{"formula": "Zn₂STe", "sg": "P3m1", "xc": "vdW-DF-C09", "cell volume per atom [A^3/atom]": 23.5}
{"formula": "SnSb2Te4", "case": "In substituting for Sn in a sheet, 1 in 4", "xc": "LDA", "remark": "doubtful", "substitution energy E_sub [eV]": 0.28}